Simulation summary

[HSEsol] Mn2Ge, (10-10) surface slab, about 14 Å thick, with Fe for the outermost Mn: calculated band gap = 0.00 eV
[vdW-DF3-opt2] (110)-oriented rocksalt ruthenium monohydride surface, 11.2 Å film: electronic DOS in a window of about ±0.2 eV centered on the Fermi energy = 0.727 states/eV per atom
[r2SCAN meta-GGA] U2RuGa8 (space group P4/mmm), In substituting for Ga (site 2 of 3), 12.5% In (remark: not the ground state): electronic DOS in a window of about ±0.4 eV centered on the Fermi energy = 0.542 states/eV per atom, near-EF spin polarization = 18.20 %, total magnetization of the cell = 4.774 Bohr magnetons, maximum spin magnetic moment on a single atom = 2.265 Bohr magnetons
[HSE06 hybrid DFT] Ga2InAs3 (space group P31m, trigonal), Ge substituting for As (Ge_As) (next to 4 Ga), 1 in 18: calculated widest band gap in the vicinity of the Fermi level = 0.665 eV, calculated E_LUMO − E_HOMO = 0.000 eV
[DFT-LDA] Cu2HgSiSSe3 (space group Cm): volume per atom = 21.0 A^3/atom
[DFT (PBEsol)] Cu2Pd5Hf (space group C2/m, monoclinic), neutral Pd vacancy defect (v_Pd) (next to 4 Hf and 8 Pd), 32-atom cell, from the pure elements: ΔEf = 2.29 eV
[HSE06 hybrid DFT] (10-10)-oriented Cu2NiPd surface (space group R-3m, rhombohedral), 6.0 Å film (remark: doubtful: it includes the strain energy of another functional's geometry): surface energy = 1.48 J/m2
[DFT (PBEsol)] Al2Ga3InAs6 (space group P1, triclinic), neutral As vacancy defect (v_As) (site 3 of 6), 24-atom cell, from the pure elements: ΔEf = 3.11 eV
[HSE06 hybrid DFT] delafossite CuAlO2 (space group R-3m), Ti substituting for Al, 1 in 16: calculated E_LUMO − E_HOMO = 2.304 eV, total magnetization of the cell = 1 Bohr magnetons, maximum spin magnetic moment on a single atom = 0.757 Bohr magnetons
[DFT-LDA] (010)-oriented Sc2Ge2Se5 surface (space group Cm, monoclinic), 8.2 Å film (remark: doubtful: it includes the strain energy of another functional's geometry): surface energy = 0.48 J/m2
[HSE06 hybrid DFT] ScHfGe4 (space group Amm2), (010) surface, 11.4 Å film: work function Φ = 4.44 eV
[DFT (PBEsol)] PdCoSi (space group P4/nmm, tetragonal), neutral Pd vacancy defect (v_Pd), 24-atom cell: electronic DOS in a window of about ±0.4 eV centered on the Fermi energy = 0.907 states/eV per atom
[DFT (PBEsol)] (100)-oriented FeMn5 surface (space group Cmmm, orthorhombic), 10.5 Å film (remark: doubtful): electronic DOS in a window of about ±0.2 eV centered on the Fermi energy = 1.286 states/eV per atom, near-EF spin polarization = 5.96 %, maximum spin magnetic moment on a single atom = 2.831 Bohr magnetons
[PET-OMat-S (machine-learned potential)] Cs2MgCdSb2 (space group P-4m2): compression modulus = 16 GPa
[r2SCAN meta-GGA] clausthalite (lead monoselenide), neutral Se vacancy defect (v_Se), 32-atom cell, Pb-rich (remark: doubtful): ΔEf = 1.44 eV
[r2SCAN meta-GGA] Cs2TlRuF6 (space group Fm-3m) (remark: doubtful: the run may have ended in a false, metastable or unconverged electronic or spin state): electronic DOS in a window of about ±0.2 eV centered on the Fermi energy = 0.830 states/eV per atom, near-EF spin polarization = -100 %
[r²SCAN+SOC] Al4ZnNi2Hf (space group I4/mmm, tetragonal), W substituting for Hf (W_Hf), 1 in 4 (remark: doubtful: it includes the strain energy of another functional's geometry): substitution energy E_sub = 1.22 eV
[rev-vdW-DF2] ordered In0.75Ga0.25Te0.25Se0.5S0.25 (space group Pm, monoclinic): effective mass of electrons = 0.08 m_0
[HSE06 hybrid DFT] CsRu2As2 (space group I4/mmm), (101) surface, 11.6 Å film: electronic DOS in a window of about ±0.2 eV centered on the Fermi energy = 0.453 states/eV per atom
[DFT (PBEsol)] Sc2TiRu3Si3 (space group Amm2), (010) surface, 11.6 Å film: surface energy = 2.41 J/m2
[PET-OMat-S (machine-learned potential)] Fe3SrBa2O9 (space group P-3m1, trigonal): shear sound speed (polycrystalline) = 3.658 km/s, Debye characteristic temperature from elastic data = 517.3 K
[HSE06 hybrid DFT] BiIn2LaSe4 (space group P2/m, monoclinic), As substituting for Se (As_Se) (next to 2 Bi, 3 In and 1 La), 1 in 16: calculated widest band gap in the vicinity of the Fermi level = 0.315 eV, calculated E_LUMO − E_HOMO = 0.000 eV
[DFT (PBEsol)] Al2Zr6P (space group P-62m, hexagonal), neutral Zr vacancy defect (v_Zr) (11-fold site), 27-atom cell, from the pure elements: ΔEf = 3.17 eV
[DFT (PBEsol)] Ni7Pt2Co2 (space group C2/m, monoclinic): calculated band gap = 0.00 eV
[PET-OMAD-S (machine-learned potential)] BiIn4Te2 (space group I41/amd, tetragonal), Sb substituting for Bi (Sb_Bi), 1 in 4: substitution energy E_sub = -0.03 eV
[TM] AgPt2Mg4 (space group R-3m, rhombohedral): electronic DOS in a window of about ±0.4 eV centered on the Fermi energy = 0.347 states/eV per atom
[DFT (PBEsol)] C15 Rh2Pu, neutral Pu vacancy defect (v_Pu), 24-atom cell, Pu-rich: ΔEf = 3.36 eV
[DFT-LDA] (100)-oriented Y2CaO2 surface (space group I4/mmm, tetragonal), 5.8 Å film (remark: doubtful): electronic DOS in a window of about ±0.2 eV centered on the Fermi energy = 0.589 states/eV per atom
[MACE-MPA-0 (machine-learned potential)] RuTa5 (space group C2/m, monoclinic): volume per atom = 17.4 A^3/atom
[r2SCAN meta-GGA] Sn6Au5PtSb6 (space group P1, triclinic), middle pair (remark: doubtful): electronic DOS in a window of about ±0.4 eV centered on the Fermi energy = 0.460 states/eV per atom
[DFT (PBEsol)] Cu3GeO4, (010) surface slab, about 11 Å thick (on the ordered crystal's own axes), with Se for the outermost O: work function Φ = 4.84 eV
[OFR2] GaCuIrZr (space group F-43m, cubic): electronic DOS in a window of about ±0.4 eV centered on the Fermi energy = 0.607 states/eV per atom